* zinc blende Ge0.5Si0.5, substitutional Sc on the Ge site (Sc_{Ge}): DD-RSH-CAM nearest-neighbour Sc–Si distance, charge state 0 2.57 angstrom, Sc off-site displacement, q = 0 0.64 angstrom, nearest-neighbour Sc–Si distance, charge state -1 2.66 angstrom, Sc off-site displacement, q = -1 1.03 angstrom
* iPr-dad adsorbed on Co/Si-terminated CoSi(100) precovered with 15.4 Si per nm², 1.56 nm² cell, iPr-dad: 1,4-diisopropyl-1,4-diazabutadiene: RPBE//rev-vdW-DF2 (remark: the same calculation in rev-vdW-DF2 missed its lab check on clean surfaces; the surface itself rearranges; an adsorbed state may be short-lived; the layer is metastable) surface binding energy of the adsorbate, Eb (negative if bound) -0.56 eV, adsorption energy relative to that on the clean surface (positive = destabilized) -0.04 eV
* a-InGaZnO (In:Ga:Zn = 2:1:1), O atom (neighbours Ga at 1.89 Å (which has 4 O), In at 2.14 Å (5 O), In at 2.15 Å (5 O); 2.33 Å from the defect) at an O vacancy holding one H (charge -1; as H on metal; the missing O was bonded to 1 In, 1 Ga and 1 Zn; nearest metals In at 2.2 Å, In at 2.6 Å, Ga at 3.3 Å, Zn at 3.6 Å and Ga at 3.8 Å): r²SCAN (remark: not checked against measurements; a learned potential made the glass; it may ionize in a larger cell; metals trap two of the electrons, and in HSE06 such forms are almost never as stable as charge +1; includes a lasting rearrangement of the glass; without the cell's charged background, about 0.2 eV higher per unit of positive charge; with the core hole its sign may differ) initial-state O 1s core-level binding energy shift relative to the O average in the defect-free film 0.33 eV, O 1s binding energy shift without final-state effects, relative to the same atom in the absence of the defect 0.87 eV
* the aqueous cleavage of the Sn-O bond of Sn(OH)3-OSn(OH)2CH3 (a cluster model of a tin-oxo resist) by HF with H3O⁺, 3 further explicit waters, etchant at 1 mol/L, its parts already together, a path on which the metal first binds the new group: LC-ωPBE-D3(BJ)/SMD//B3LYP-D4 (remark: this method missed its lab check; the metal has fewer neighbors than in many solids, so may react far more easily than its film; the metal may hold too few waters; ωB97M-V's barriers on metals are below measured ones; forms with a further bridge, which can be much lower, were left out) Gibbs energy of activation at 25 °C taken as the largest increase from the reactants or any preceding minimum 45.7 kJ/mol, log10 of the pseudo-first-order Eyring rate constant per bond in s⁻¹ at 25 °C and 1 mol/L preassociated etchant 4.8
* quartz-type GeO2, substitutional Zn on the Ge site (Zn_{Ge}): r²SCAN with HSE06 band edges (remark: a further charge may be stable) highest stable charge state 0.00 e, lowest stable charge state -2 e
* a 6-atom Mo cluster on a free monolayer of MoS2, with one top S in 16 missing, unreacted with the surface: rev-vdW-DF2 (remark: the same calculation in r2SCAN+rVV10 missed its lab check; the flat form isn't level) energy of the heaped or upright form less the flat-lying form -0.79 eV
* amorphous Si3N4 surface bearing 4.3 fluorine atoms and 4.3 NH groups per square nanometer, etch step (*N)2SiF2 + HCl(g) → (*N)SiClF2 + *NH (HCl breaking the Si-N back bond; once the site has reacted with 1 HF), Si site with initial bond lengths Si-F 1.58, 1.58 Å and Si-N 1.72, 1.74 Å, breaking the 1.72 Å bond, 1.16 nm² cell: HSE06-D3(BJ)//r²SCAN+rVV10 (remark: r2SCAN+rVV10 missed its lab check on barriers; its edge-sharing tetrahedra may be unusually reactive; one patch of a glass that a learned potential made; one site of one small amorphous model; the surface is metastable, as it has a lower form) E_act (adsorbed reactants → TS) 1.10 eV, energy of the transition state with respect to the infinitely separated reactants 0.75 eV, activation energy of the reverse reaction 1.02 eV
* BCl2* on B-precovered Mo(110), 23.2 B nm⁻², surface cell area 1.12 nm²: r²SCAN+rVV10//rev-vdW-DF2 (remark: the same calculation in rev-vdW-DF2 missed its lab check on clean surfaces) formation energy taking HCl(g), BH3(g) and H2(g) as reference states -2.86 eV
* m-HfO2, N–N complex (N_{i}–N_{i}), charge state +1, total spin 1/2, approximate point group C1: r²SCAN on HSE06 geometries (remark: this charge is never the stable one) total hafnium spin population 0.05 electrons, total nitrogen spin population 0.63 electrons, total oxygen spin population 0.32 electrons
* sapphire (Al2O3), substitutional Se on the O site (Se_{O}), under the most favourable growth conditions for the dopant, Δμ_Se = 0 eV and Δμ_O = -3.84 eV relative to the elemental phases: r²SCAN with HSE06 band edges (remark: an unsure finite-size correction; not checked against measurements) E_form at the VBM (q = +6) -5.33 eV, E_form at the VBM (q = +5) -5.12 eV, E_form at the VBM (q = +4) -3.87 eV
* low-density amorphous InGaZnO4 (5.53 g/cm³), O atom (bonded to 2 In and 1 Ga; to 3 In and 1 Ga without the defect; 2.71 Å from the defect) at an O vacancy holding one H (charge -1; as H on metal; the missing O was bonded to 3 In and 1 Ga; nearest metals Ga at 1.9 Å, In at 2.6 Å, In at 2.7 Å, In at 3.1 Å and Ga at 3.2 Å): r²SCAN (remark: such values missed their lab check; a learned potential made the glass; metals trap two of the electrons, and in HSE06 such forms are almost never as stable as charge +1; includes a lasting rearrangement of the glass) ¹⁷O quadrupole coupling constant (C_Q) 5.42 MHz, asymmetry parameter of the nuclear quadrupole interaction 0.03
* reaction Co(tmeda)* → Co* + tmeda* on Si-terminated CoSi2(111), tmeda: tetramethylethylenediamine: r²SCAN+rVV10//rev-vdW-DF2 (remark: the same calculation in rev-vdW-DF2 missed its lab check) activation energy from the adsorbed reactant 0.47 eV
* HCl on GaN(0001) covered by F at three-quarters of a monolayer, counted per top Ga atom, coverage 0.95 per nm², reacted: split into Cl (on Ga) and H (on F), 1 Cl-H bond opened: ωB97M-V//r²SCAN+rVV10 (remark: not checked against measurements; the slab has an unscreened polarization field; other products may be lower) reaction energy for chemisorption from the gas, with reaction at the surface (negative = exothermic) -1.44 eV
* Pt(111)/Pca2_1-Hf0.5Zr0.5O2(111)/Pt(111) junction in short circuit, 4 cation planes thick, ordered alloy, fcc Pt strained to fit the film, abrupt single-domain model, polarization counted from cubic fluorite, at the interface that the polarization points toward: r²SCAN+rVV10 (remark: not checked against measurements; an electrode reconstructed) areal density of O(film)–Pt(electrode) contacts 4.4 per nm², length of the shortest contact between oxygen in the film and platinum in the electrode 2.06 angstrom, average contact length d_avg from oxygen in the film to platinum in the electrode 2.07 angstrom, areal density of Hf(film)–Pt(electrode) contacts 15.5 per nm², length of the shortest contact between hafnium in the film and platinum in the electrode 2.88 angstrom, average contact length d_avg from hafnium in the film to platinum in the electrode 3.35 angstrom
* Hf2PdSb3 in P-4m2, r2SCAN structure: LAK + Boltzmann transport with a constant mean free path (remark: not checked against measurements) orbital contribution to the transverse MR ratio (3-axis avg., B·λ = 100 T·nm) 3.0 %, orbital contribution to the transverse MR ratio (3-axis avg., B·λ = 1000 T·nm) 71 %, orbital contribution to the longitudinal magnetoresistance at Bλ = 100 T nm, averaged over x, y and z 1.3 %, orbital contribution to the longitudinal magnetoresistance at Bλ = 1000 T nm, averaged over x, y and z 12 %
* reaction AlCpCl2* → AlCpCl* + Cl* on Al/Sc-terminated Al3Sc(111): rev-vdW-DF2 (remark: this method missed its lab check) activation energy from the adsorbed reactant 0.13 eV, energy of the activated complex relative to the reactant in the gas phase -1.81 eV
* (110) CuCl surface, top Cu atom (originally bonded to 3 Cl), 1.60 nm² surface cell: r²SCAN+rVV10 (remark: the whole slab distorted, so it may not be the real surface) Bader charge on Cu 0.62 e, smallest bond length linking the copper atom to the surface 2.23 angstrom
* reaction H2O + GeH4 → H2 + GeH3(OH) in aqueous solution, 1 molar in pure water, molecules treated as undissociated, explicit solvent omitted: DLPNO-CCSD(T)/CBS//B3LYP-D4 plus ωB97M-V/SMD solvation (remark: checked against only a few measurements) ΔG at 25 °C 4.7 kJ/mol
* dissociation of adsorbed SiICH3 into adsorbed CH3 and SiI on the Si-terminated NbSi2(10-12) surface: r²SCAN+rVV10//rev-vdW-DF2 (remark: the same calculation in rev-vdW-DF2 missed its lab check; the surface itself rearranges) activation energy from the adsorbed reactant 1.11 eV
* the aqueous conversion of [Ru(C3H6NO2)(H2O)4]²⁺ (octahedral, doublet, ligand bound by 1 amine N and 1 carboxyl O) to [Ru(C3H7NO2)(OH)(H2O)4]²⁺ (octahedral, doublet, ligand bound by 1 carboxyl O, protonated at amine N), balanced by liquid water; ligand, in any protonation state: L-alaninate: ωB97M-V/SMD//B3LYP-D4 with no outer waters (remark: not checked against measurements) standard Gibbs free energy change at 25 °C 24.9 kJ/mol
* scission of surface-bound CH3OH into surface-bound CH3 and OH on the Al/Co termination of CoAl(110): rev-vdW-DF2 (remark: this method missed its lab check; the program warned about an electronic state) activation energy from the adsorbed reactant 1.21 eV, energy of the activated complex relative to the reactant in the gas phase 0.60 eV
* reaction 2 Co(EtCp)2(g) + 1/2 Si2Cl6(g) → Co2Si(s) + 23/6 cyclo[C(CHCH3)CHCHCHCH](g) + 7/12 C2H4(g) + 3 HCl(g): ωB97M(2) with measured sublimation enthalpies and rev-vdW-DF2's formation energy of the solid (remark: the same calculation in ωB97M-V missed its lab check) ΔH_rxn(298 K) 7.44 eV
* (001) face of bare monoclinic WO3, ordered monolayer of the sulfonic acid C12H26O3S (R-SO3H → RSO3* + H*, R = dodecyl, H* on a surface anion), packing density 1.84 molecules/nm², 1 per supercell: BEEF-vdW on rev-vdW-DF2 geometries (remark: not checked against measurements; protons moved, so the layer isn't quite the equation's product) reaction energy per molecule relative to the uncoated surface and gas-phase molecules (negative = favorable) -1.57 eV
* a-SiO2 functionalized with OH at 4.1 groups/nm², C atom (in C8H18MoN2; bonded to N and 3 C; C-N 1.44 Å, C-C 1.53 Å) of the adsorbed product of the step O-H* + O-Mo(NtBu)2(NMe2)* → (O)2Mo(NtBu)2* + HNMe2 (earlier: Mo(NtBu)2(NMe2)2 binds at O-H and loses NMe2 as HNMe2), at a coverage of 0.69/nm²: HSE06 ΔSCF on r²SCAN+rVV10 geometries (remark: not checked against measurements; one small patch, and a learned potential made the glass; the surface is metastable, as it has a lower form; the product may have lower forms) core-level C 1s binding-energy shift (relative to C bonded to N and 3 C in gaseous Mo(NtBu)2(NMe2)2) 0.74 eV